Simulation summary

Within DFT (LDA), orthorhombic intermetallic NiPt<sub>2</sub>AgCu<sub>4</sub> in Pmm2, #25 (remark: doubtful: it includes the strain energy of another functional's geometry) is found to have a formation energy referenced to the Pmm2 phases of Ni<sub>3</sub>AgCu<sub>4</sub> and Pt<sub>3</sub>AgCu<sub>4</sub> of -9.512 meV per atom.